DFT results

compound	system	theory	remark	result
amorphous HfO2 on amorphous InGaZnO4	Hf atom (bonded to 8 O at 2.09 to 2.75 Å; 1.8 Å from the defect's centre; 1.2 Å into the amorphous HfO2 from the interface) at an O vacancy (charge +2; 1.9 Å into the amorphous HfO2 from the interface) in a stack	HSE06 ΔSCF	atoms' shifts narrowly missed their lab check; one small model of the interface; includes a wider rearrangement of the stack; atoms move off their sites; the defect has rebonded away from its first site; the frozen core made Hf's shifts 21% too large in test molecules	Hf 4f core-electron binding energy shift (ΔCEBE), zeroed at the interior average of the amorphous HfO2 film without the defect 0.46 eV
a-HfO2-coated a-SiO2	Hf atom (bonded to 6 O at 1.92 to 2.58 Å; 2.2 Å from the defect's centre; 4.7 Å into the amorphous HfO2 from the other interface) at an O vacancy (charge +2; 5.5 Å into the amorphous HfO2 from the interface) in a stack	PBEsol ΔSCF on HSE06 geometries	atoms' shifts narrowly missed their lab check; one small model of the interface; the frozen core made Hf's shifts 21% too large in test molecules	change in the same atom's Hf 4f binding energy on introducing the defect 0.56 eV; Hf 4f binding-energy shift excluding final-state screening, vs. the same atom with no defect 0.58 eV; final-state relaxation contribution to the Hf 4f BE shift vs. the same atom with no defect -0.02 eV